amorphous Ga2O3, O atom (bonded to 3 Ga; 2.90 Å from the defect) at an O vacancy (charge 0; the missing O was bonded to 3 Ga; nearest metals Ga at 1.4 Å, Ga at 1.7 Å, Ga at 2.3 Å, Ga at 3.3 Å and Ga at 3.4 Å) by DFT-r2SCAN (remark: not checked against measurements; a learned potential made the glass; includes a lasting rearrangement of the glass; with the core hole its sign may differ) => O 1s binding energy shift in the initial-state approximation, relative to the O mean in the pristine film -0.28 eV, initial-state contribution to the O 1s binding energy shift, referenced to the same atom with no defect present -0.63 eV
ZrSiO4 (I41/amd), B on Zr's site by DFT-HSE06 (remark: not checked against measurements) => highest stable charge state 3 e, lower limit of the stable charge states -1 e
amorphous InGaO_x (In/Ga = 1/1), O atom (neighbours Ga at 2.00 Å (which has 6 O), Ga at 2.01 Å (5 O), In at 2.09 Å (4 O), In at 2.36 Å (6 O)), undefected host, quenched structure no. 6, broadening width 1 eV, energies corrected to reproduce the experimental peak in ZnO by r2SCAN with half a core hole (remark: such values missed their lab check; a learned potential made the glass) => X-ray absorption onset E_onset at the O K edge (0.25 Mb criterion) 531.70 eV, intensity-weighted mean energy of the O K-edge absorption (528–548 eV) 538.65 eV, photon energy of the 1st of 3 absorption maxima at the oxygen K edge 534.7 eV, energy of the 2nd of 3 peaks in the O K-edge XANES 538.3 eV, oxygen K-edge NEXAFS peak position (3rd peak out of 3) 541.9 eV
AlCl₃* → AlCl₂* + Cl* on Al-precovered Al/Rh-terminated RhAl(110) (15.8 Al/nm²), 1.01 nm² of surface per periodic cell by RPBE//rev-vdW-DF2 (remark: the surface itself rearranges; the clean surface's value is doubtful) => transition-state destabilization relative to the clean surface, both energies referenced to the gas (positive = less stable) -0.11 eV
Ge-O bond breaking by HCl(aq) in SiGe modeled as a GeH(SiH₃)₂-OH cluster, direct reaction with 1 molar preassociated etchant, no adduct formed, 3 added explicit waters, not the lowest path identified by r2SCAN-D4/SMD//B3LYP-D4 (remark: this method missed its lab check) => Gibbs energy of activation at 25 °C taken as the largest increase from the reactants or any preceding minimum 29.8 kJ/mol
amorphous InZnO_x (In/Zn = 5/1), O atom (bonded to 4 In at 2.14 to 2.27 Å), defect-free, melt-quenched sample 3 by DFT-r2SCAN (remark: such values missed their lab check; a learned potential made the glass) => ¹⁷O QCC (C_Q) 1.71 MHz, quadrupolar asymmetry parameter η_Q 0.62
amorphous In-Ga-Zn oxide (In:Ga:Zn = 1:3:6), Zn atom (bonded to 4 O and 1 H; to 4 O without the defect; 1.87 Å from the defect) at an O vacancy holding one H (charge -1; as H on metal; the missing O was bonded to 2 Ga and 1 Zn; nearest metals Ga at 1.7 Å, Zn at 1.9 Å, Ga at 2.5 Å, Zn at 3.2 Å and Ga at 3.3 Å) by DFT-r2SCAN (remark: such values missed their lab check; a learned potential made the glass; it may ionize in a larger cell; metals trap two of the electrons, and in HSE06 such forms are almost never as stable as charge +1) => ⁶⁷Zn quadrupole coupling C_Q (eQV_zz/h) -25.1 MHz, quadrupolar asymmetry parameter η_Q 0.67
gas-phase ion-pair formation e⁻ + TeH(hmds) → Te(hmds)⁺ + H⁻ + e⁻, hmds: bis(trimethylsilyl)amido by PBE0-D3(BJ)//ωB97X-D3(BJ) (remark: not checked against measurements) => thermochemical onset at 0 K 9.02 eV
amorphous GaZnO_x (Ga/Zn = 1/5), O atom (bonded to 4 Zn; 3.81 Å from the defect) at an O vacancy with one H 2.3 Å away (charge -1; as H on metal; the missing O was bonded to 2 Ga and 1 Zn; the metals nearest to the vacant site are Ga at 1.6 Å, Ga at 1.8 Å, Zn at 2.5 Å, Zn at 2.9 Å and Zn at 3.3 Å) by HSE06 on r2SCAN geometries (remark: such values missed their lab check; a learned potential made the glass; metals trap two of the electrons, and in HSE06 such forms are almost never as stable as charge +1) => ¹⁷O QCC (C_Q) -1.67 MHz
amorphous In-Ga-Zn-O (In:Ga:Zn = 3:1:2), O atom (bonded to 1 In, 1 Ga and 1 Zn; 3.15 Å from the defect) at interstitial H (charge -1; as a hydroxyl; nearest metals Zn at 2.4 Å, Zn at 2.5 Å, Ga at 2.9 Å, Ga at 3.2 Å and In at 3.3 Å) by HSE06 on r2SCAN geometries (remark: such values missed their lab check; a learned potential made the glass; it may ionize in a larger cell; metals trap two of the electrons, and in HSE06 such forms are almost never as stable as charge +1; includes a lasting rearrangement of the glass) => ¹⁷O QCC (C_Q) 5.48 MHz
4H-silicon carbide, fluorine at an interstitial site adjacent to phosphorus on the silicon site, 4H polytype, charge 0, Cs symmetry, local vibrational mode: the highest of 2 found about its light atoms, mostly of atoms other than the defect's P and F, in a phonon gap by RPBE at r2SCAN's lattice (remark: its lab check passed, but had no case like this; further local modes may be missing) => ν_harm 695 1/cm
amorphous In-Ga-Zn-O (In:Ga:Zn = 3:2:1), Zn atom (neighbours O at 2.00, 2.05, 2.06 and 2.07 Å; H at 1.71 Å; nearest metal In at 3.08 Å; 1.71 Å from the defect) at an O vacancy with one H 2.9 Å away (charge -1; as H on metal; the missing O was bonded to 1 In, 1 Ga and 2 Zn; the metals nearest to the vacant site are Ga at 1.7 Å, In at 1.9 Å, Zn at 2.2 Å, Zn at 2.3 Å and In at 3.6 Å) by LAK on r2SCAN geometries (remark: such values missed their lab check; a learned potential made the glass; it may ionize in a larger cell; metals trap two of the electrons, and in HSE06 such forms are almost never as stable as charge +1) => ⁶⁷Zn quadrupole coupling C_Q (eQV_zz/h) 18.0 MHz, quadrupolar asymmetry parameter η_Q 0.46
a single Sb adatom at a close-packed step of Pt(100) by RPBE (remark: the same calculation in r2SCAN+rVV10 missed its lab check on barriers) => E_d on the upper terrace (hop mechanism) 1.082 eV, activation energy for adatom hopping along the foot of the step 0.594 eV, E_hop for descent over the step (from the upper edge) 1.101 eV, step-edge (Ehrlich–Schwoebel) barrier for interlayer hopping, descent saddle minus terrace saddle 0.112 eV, step-descent barrier by exchange, from the upper step edge 1.244 eV, ΔE_ES for the exchange mechanism, E_TS(descent) − E_TS(terrace) 0.255 eV
dititanium nitride (P4₂/mnm, No. 136), vacancy-assisted scandium migration, on the Ti sublattice, in a pair with one Ti vacancy by optB86b-vdW on r2SCAN geometries (remark: the same calculation in r2SCAN missed its lab check) => Q at fixed vacancy concentration 2.19 eV
the reaction Al(Me-amd)Cl2* → Al(Me-amd)Cl* + Cl* on Al/Ru-terminated RuAl(110), Me-amd: N,N'-dimethylacetamidinate by harmonic transition-state theory on RPBE//rev-vdW-DF2 => log10 of the forward rate constant in s⁻¹ at 200 °C 10.6, log10 of the forward rate constant in s⁻¹ at 300 °C 10.8, log10 of the forward rate constant in s⁻¹ at 400 °C 11.0, log10 of the site-normalized backward rate constant in s⁻¹ at unit coverages, 300 °C 7.5, common logarithm of the reaction probability per molecule striking the surface from the gas at 300 °C -8.0
amorphous In-Zn oxide (In:Zn = 1:2), O atom (bonded to 4 Zn; 3.52 Å from the defect) at interstitial H (charge +1; as a hydroxyl; nearest metals Zn at 2.4 Å, Zn at 2.5 Å, Zn at 2.6 Å, In at 2.7 Å and Zn at 3.0 Å) by DFT-r2SCAN (remark: not checked against measurements; a learned potential made the glass; without the cell's charged background, about 0.2 eV higher per unit of positive charge; with the core hole its sign may differ) => O 1s binding energy shift in the initial-state approximation, relative to the O mean in the pristine film 0.17 eV, initial-state contribution to the O 1s binding energy shift, referenced to the same atom with no defect present 0.07 eV
the aqueous cleavage of the Si-N bond of Si(NHSiH3)(NH2)2-NH2 (a cluster model of silicon nitride) by H2F3⁻, 3 further explicit waters, etchant at 1 mol/L, associative path by r2SCAN-D4/SMD//B3LYP-D4 (remark: this method missed its lab check; the change with temperature is unreliable; ωB97M-V's Si-N barriers are far below those from measured etch rates) => log10 of the Eyring rate constant per bond (s⁻¹) at 80 °C and 1 M etchant 8.9
adsorbate-free Cu(111), Sb atom (bonded to 3 Cu of the surface) of reacted SbI3 (split into Sb (on Cu) and 3 × I (on Cu)), adsorbate coverage of 1.14 per nm² by PBEsol ΔSCF on r2SCAN+rVV10 geometries (remark: not checked against measurements; other products may be lower) => shift in Sb 3d5/2 core ionisation energy (binding energy plus adsorbate-free surface work function) relative to antimony attached to 3 I in SbI₃ gas -4.42 eV
α-alumina (R3̄c, No. 167), oxygen self-interstitial adjacent to germanium on the aluminum site, charge 0, spin 1/2, about C1 symmetry, nucleus: O with 1 Ge at 1.84 Å, 1 O at 1.85 Å and 2 Al at 1.90 to 2.02 Å, part of the defect, 1.85 Å from the atom with the most spin by r2SCAN on HSE06 geometries (remark: this charge is never the stable one; in a test radical the isotropic part was over 25% off the all-electron value) => isotropic ¹⁷O hyperfine constant A_iso -87.9 MHz, anisotropic ¹⁷O hyperfine coupling constant b (A∥ = a + 2b) -76.6 MHz
Si₂H₆* → 2 SiH₃* on Cl-precovered Ru(0001) (5.9 Cl/nm²), 1.02 nm² of surface per periodic cell by optB88-vdW//rev-vdW-DF2 (remark: not checked against measurements; an adsorbate has partly split; it may split as it lands) => reaction energy relative to isolated adsorbed species, without coadsorbate interactions -0.82 eV
Cl-terminated Si₀.₅Ge₀.₅(100)-(2×1) (one Cl per dimer atom), surface Cl atom (bonded to Ge, and to Ga of the adsorbate; 0.2 Å above the adsorbate-free surface's top heavy atom) beside reacted GaMe3 (split into C2H6ClGa (with Cl from the slab, on Cl) and CH3 (on Ge)), adsorbate coverage of 0.82 per nm² by r2SCAN on r2SCAN+rVV10 geometries (remark: one random arrangement of the alloy; other products may be lower) => Bader atomic charge q(Cl) in the electronic ground state -0.56 e, Bader charge on core-ionised Cl, counting the hole's positive charge 0.04 e
zirconium disilicide (Cmcm, No. 63), aluminum at an interstitial site by PBEsol on r2SCAN geometries (remark: not checked against measurements) => heat of solution of Al from bulk aluminum 2.63 eV
wurtzite GaN (P63mc), Mn on Ga's site next to P on N's site, charge 0, spin 2, about C3v symmetry, nucleus: Ga with 4 N at 1.92 to 1.96 Å, 3.25 Å from the atom with the most spin, mean of 6 alike by DD-PBE0 on HSE06 geometries => ⁶⁹Ga quadrupole coupling constant -7.47 MHz, atomic spin population (Voronoi partitioning) 0.011 electrons
HZO (Pc, No. 7), tantalum on the hafnium site adjacent to silicon on the hafnium site, polar orthorhombic phase, Hf and Zr in alternate (001) planes, charge -1, atom: Si with 3 O at 1.73 to 1.79 Å, part of the defect by PBEsol ΔSCF on r2SCAN geometries (remark: such values missed their lab check; the frozen core may make Si's shifts 10 to 20% too large) => Si 2p XPS chemical shift vs. Si on the Hf site (q = 0) -2.52 eV
perovskite-type SrTiO₃ in which neodymium replaces 2 of the strontium atoms and aluminum replaces 2 of the titanium atoms in 8 formula units, single stress-free SQS cell, Cm by DD-PBE0 on r2SCAN+rVV10 geometries (remark: not checked against measurements; 4f levels left out) => calculated E_g 3.51 eV
clean TiN(100) surface with an adsorbed Mg_3 cluster, lowest-energy isomer identified, without surface reaction by RPBE (remark: the same calculation in r2SCAN+rVV10 missed its lab check) => energy gain per atom on clustering of isolated adatoms (positive if clustering is favourable) 0.39 eV, E_(N−1) + E_1 − E_N (adsorbed clusters and isolated adatom) 0.68 eV, E/atom above the bulk metal 0.71 eV, cluster binding energy per atom with respect to atoms in vacuum (> 0 if bound) 0.63 eV
gaseous IMe, name: 1,3-dimethylimidazol-2-ylidene by binary-encounter-Bethe (BEB) theory on Hartree-Fock orbitals with an ωB97M-V threshold (remark: not checked against measurements) => ⟨σ_ion v⟩ for Maxwellian electrons at kT_e = 2 eV 7e-16 m³/s, ⟨σ_ion v⟩ for Maxwellian electrons at kT_e = 3 eV 4.3e-15 m³/s
trimolybdenum silicide (Pm3̄n, No. 223), vacancy-assisted platinum migration, on the Mo sublattice, in a pair with one Mo vacancy by DFT-r2SCAN => Q_B(Pt, TS) from Bader charge analysis -1.21 e, magnetic moment of Pt at the transition state 0 Bohr magnetons, defect relaxation volume in the saddle-point configuration -1.5 Å³, shortest Pt-Si interatomic distance at the saddle point 2.46 angstrom, shortest Pt-Mo interatomic distance at the saddle point 2.60 angstrom
AlN(0001), with NH2 on three in four of the top Al atoms and NH3 on the rest, F atom (no bond to the surface; accepting 3 H bonds from N) of reacted hexafluorobutadiene (split into C4HF5 (with H from the slab, on N) and F (with no bond to the surface)), coverage 1.00 per nm² by r2SCAN ΔSCF on r2SCAN+rVV10 geometries (remark: not checked against measurements; the slab has an unscreened polarization field; other products may be lower) => F 1s chemical shift referenced to F bonded to C in gas-phase C₄F₆ (F–C 1.35 Å) -7.40 eV, initial-state part of the F 1s shift (relative to F bonded to C in gaseous C4F6, F-C 1.35 Å) -5.74 eV, final-state (screening) part of the F 1s shift (relative to F bonded to C in gaseous C4F6, F-C 1.35 Å) -1.66 eV
adsorbate-free Mo(110), C atom (in C8H20N2Si; bonded to H, N and C, and to 3 Mo of the surface) of reacted SiH2(NEt2)2 (split into C8H21N2Si (on Mo) and H (on Mo)), adsorbate coverage of 0.65 per nm² by PBEsol ΔSCF on r2SCAN+rVV10 geometries (remark: not checked against measurements; other products may be lower) => core-level C 1s binding-energy shift (relative to C bonded to 2 H, N and C in gaseous SiH2(NEt2)2, after adding the adsorbate-free surface's work function) -1.06 eV
InGaZnO₄ quenched into the amorphous state at 270 K ps⁻¹, O atom (bonded to 1 In, 1 Ga and 1 Zn; 3.74 Å from the defect) at interstitial H (charge +1; as a hydroxyl; nearest metals Zn at 2.6 Å, In at 2.6 Å, In at 2.7 Å, Zn at 2.9 Å and Ga at 3.2 Å) by HSE06 on r2SCAN geometries (remark: such values missed their lab check; a learned potential made the glass; includes a lasting rearrangement of the glass) => ¹⁷O QCC (C_Q) 4.81 MHz
MgZnSe₂ (P4̄m2, No. 115), arsenic at an interstitial site, ordered alloy by DFT-HSE06 (remark: a lower state may be missing; this method missed its lab check) => lower limit of the stable charge states -1 e